{"compound": "orthorhombic Rh3PtSi2", "space_group": "Pmc21, #26", "method": "r²SCAN", "reflectance at 450 nm [%]": 49, "reflectance at 550 nm [%]": 52, "reflectance at 633 nm [%]": 53, "reflectance at 650 nm [%]": 53}
{"compound": "tetragonal SrAu4ZnIn", "space_group": "I-4m2, #119", "method": "r²SCAN", "reflectance at 450 nm [%]": 64, "reflectance at 550 nm [%]": 69, "reflectance at 633 nm [%]": 68, "reflectance at 650 nm [%]": 68}
{"compound": "orthorhombic BaCoIn4", "space_group": "Pmma, #51", "method": "r²SCAN", "Co–In nearest-neighbor distance [Å]": 2.54, "Ba–Co nearest-neighbor distance [Å]": 3.50}
{"compound": "monoclinic Pa2ZrSe6", "space_group": "C2/m, #12", "method": "HSE06", "theoretical bandgap [eV]": 1.22}
{"compound": "cubic GdPd2In", "space_group": "Fm-3m, #225", "method": "r²SCAN", "remark": "metallic, and in good metals electrons carry most of the heat", "B/G ratio": 4.07, "speed of sound (longitudinal) [km/s]": 3.77, "vt [km/s]": 1.62, "Debye velocity [km/s]": 1.83, "ΘD [K]": 202, "κL,min [W m⁻¹ K⁻¹]": 0.54}
{"compound": "rhombohedral Mg2Ni3Ga2", "space_group": "R-3m, #166", "method": "r²SCAN", "imaginary part of the interband dielectric function at 3 eV": 11, "imaginary part of the interband dielectric function at 5 eV": 7.3}
{"compound": "PdAuF4", "space_group": "C2/c", "method": "r²SCAN", "density of states at the Fermi level [per eV per atom]": 0.31}
{"compound": "triclinic C4H8ClN5", "space_group": "P-1, #2", "method": "r²SCAN+rVV10 shifted to the HSE06 gap", "long-wavelength refractive index": 1.74, "high-frequency dielectric constant ε∞": 3.01, "589 nm refractive index": 1.77, "optical birefringence (λ → ∞)": 0.380, "birefringence at 589 nm": 0.415, "constringence": 31}
{"compound": "BaEu2Ti2O7", "space_group": "I4/mmm", "method": "r²SCAN", "average volume per atom [Å3/atom]": 13.1}
{"compound": "rhombohedral CuPd3Se6", "space_group": "R3, #146", "method": "r²SCAN", "average volume per atom [Å3/atom]": 20.0}
{"compound": "Y2Mn3Ge4", "space_group": "Cmce", "method": "r²SCAN", "average partial charge on yttrium by Bader partitioning [e]": 1.64, "average partial charge on manganese by Bader partitioning [e]": 0.44, "average partial charge on germanium by Bader partitioning [e]": -1.15}
{"compound": "tetragonal WPt9Cu2", "space_group": "P4/mmm, #123", "method": "r²SCAN", "Fermi-level DOS projected onto W 5d orbitals (per eV per W atom)": 1.06, "Fermi-level DOS projected onto Pt 5d orbitals (per eV per Pt atom)": 0.90, "Fermi-level DOS projected onto Cu 3d orbitals (per eV per Cu atom)": 0.40}
{"compound": "cubic lutetium polonide", "space_group": "Fm-3m, #225", "method": "r²SCAN+rVV10", "unscreened Drude ħω_p [eV]": 5.64, "ħω of the lowest plasmon [eV]": 2.44, "width of the transparent window on the high-energy side of the plasmon [eV]": 0.00, "plasmonic figure of merit −ε′/ε″ at 633 nm": 0.58, "percentage of solar radiation absorbed by an opaque slab [%]": 44, "visible light transmittance of a 10 nm film [%]": 66}
{"compound": "monoclinic LaAc2ThBi4", "space_group": "P2/m, #10", "method": "r²SCAN+rVV10", "density of states at the Fermi level [per eV per atom]": 0.31}
{"compound": "trigonal CrMnGaC", "space_group": "P-3m1, #164", "method": "r²SCAN", "average volume per atom [Å3/atom]": 11.3}
{"compound": "Na2NiHfO4", "space_group": "P2/m", "method": "r²SCAN+U", "hole effective mass along the b axis [m_0]": 0.80}
{"compound": "trigonal Fr3LaSb2O6", "space_group": "P-3m1, #164", "method": "r²SCAN", "formation energy from the elements [eV/atom]": -2.07}
{"compound": "rhombohedral Ag6Ga2Al3", "space_group": "R-3m, #166", "method": "r²SCAN", "imaginary part of the interband dielectric function at 3 eV": 7.5, "imaginary part of the interband dielectric function at 5 eV": 4.1}
{"compound": "Ni(H2PO2)2·6H2O", "space_group": "C2/c", "method": "r²SCAN+rVV10", "H–O nearest-neighbor distance [Å]": 0.98, "H–P nearest-neighbor distance [Å]": 1.40, "P–O nearest-neighbor distance [Å]": 1.52, "Ni–O nearest-neighbor distance [Å]": 2.02}
{"compound": "monoclinic K2MnBr6", "space_group": "P21/c, #14", "method": "r²SCAN+U+rVV10", "electron effective mass [m_0]": 0.64}
{"compound": "Sc3MnCu2", "space_group": "P4/mmm", "method": "r²SCAN", "Cu quadrupolar coupling magnitude [MHz]": 1.48, "highest ν_NQR(Cu) [MHz]": 0.753}
{"compound": "Tl3Sr2PaS6", "space_group": "C2/m", "method": "r²SCAN+rVV10 shifted to the HSE06 gap", "long-wavelength refractive index": 2.45, "high-frequency dielectric constant ε∞": 6.02, "589 nm refractive index": 2.62, "optical birefringence (λ → ∞)": 0.104, "birefringence at 589 nm": 0.135, "direct absorption onset at α = 1 μm⁻¹ [eV]": 3.18}
{"compound": "trigonal Sc3Ag2Zn", "space_group": "P-3m1, #164", "method": "r²SCAN", "imaginary part of the interband dielectric function at 3 eV": 8.5, "imaginary part of the interband dielectric function at 5 eV": 6.6}
{"compound": "orthorhombic LaRhIn4", "space_group": "Pmma, #51", "method": "r²SCAN", "Fermi-level DOS projected onto La 5d orbitals (per eV per La atom)": 0.51, "Fermi-level DOS projected onto La 4f orbitals (per eV per La atom)": 0.11, "Fermi-level DOS projected onto Rh 4d orbitals (per eV per Rh atom)": 0.32, "Fermi-level DOS projected onto In 5s orbitals (per eV per In atom)": 0.066, "Fermi-level DOS projected onto In 5p orbitals (per eV per In atom)": 0.13}